Computed values

monoclinic Zn3SbI3 [#6]
functional: r2SCAN+rVV10
heat of formation: -0.43 eV per atom

orthorhombic Hf3Mn2Ga6 [#59]
functional: r2SCAN
site magnetic moment (max.): 3.32 μ_B
volume magnetization μ_0M: 0.00 T
magnitude of the spin polarisation of the Fermi-level density of states: 0.00 %
ferromagnetic stabilization energy relative to the lowest competing magnetic order: -40 meV per magnetic atom

monoclinic Cu2ZnSiSe2S2 [#5]
functional: HSE06
calculated band gap E_g: 2.05 eV

beta-lithium orthotantalate
functional: HSE06
low-frequency dielectric constant: 17.9

Sr3Mg6In5 [Immm]
functional: r2SCAN
mass density: 4.26 g/cm3
E_compound − E_competing phases: 4 meV/atom
energy of cohesion: 2.33 eV per atom
DOS at E_F: 0.50 per eV per atom

tetragonal Sc4Pd3Cu(104) slab [#123]
functional: r2SCAN
surface formation energy: 1.32 J/m2

Ba2GeP2 [P21/c]
functional: r2SCAN
atomic volume: 30.0 A^3/atom

tetragonal Al4C2SeS [#82]
functional: HSE06
heat of formation: -0.59 eV per atom

ErMoO4Br [P-1]
functional: HSE06
remark: 4f moments left out
total magnetic moment per atom: 0.00 Bohr magnetons per atom

orthorhombic Th2Hg3Sn3 [#47]
functional: r2SCAN
modulus of rigidity: 31 GPa
Young's modulus E: 81 GPa

Ba6ZrO8 [Fm-3m]
functional: DD-r2SCANH with spin-orbit coupling
calculated band gap E_g: 4.93 eV

orthorhombic aluminum molybdate
functional: r2SCAN with independent particles and HSE06's gap, at 589 nm
Δn at 589 nm (for hν < direct E_g): 0.008
n at 589 nm (for ħω < direct E_g): 1.93